Calculated properties

Calculations on Cs1 O2 Sb1 (Pbcm) with the Bethe-Salpeter equation (on r²SCAN's bands) yield a binding energy of the lowest singlet exciton by the Bethe-Salpeter equation of 1.263 eV, a height of the first bright exciton above the lowest singlet of 0.000 meV, a separation of the lowest singlet from the first that isn't dark of 0.000 meV, a total oscillator strength of the first bright exciton of 1.52 per nm³, a best-polarised oscillator strength of the first bright exciton of 4.5 per nm³ and a height of the lowest singlet exciton above the lowest triplet of 439.0 meV.

Calculations on I6 In1 Na1 Rb2 (Fm-3m) with r²SCAN+rVV10 yield a density of 4.22 g/cm³, an energy above competing phases of 60 meV/atom and a cohesive energy of 2.60 eV/atom.

With PBEsol, at 300 K with vibrations, we obtain for Bi1 Na1 Zn1 (P4/nmm) a volume at 300 K with vibrations by PBEsol of 26.20 Å³ per atom.

Calculations on La1 Rh1 Se1 (F-43m) with DD-r²SCANH with spin-orbit coupling yield a theoretical band gap of 1.00 eV.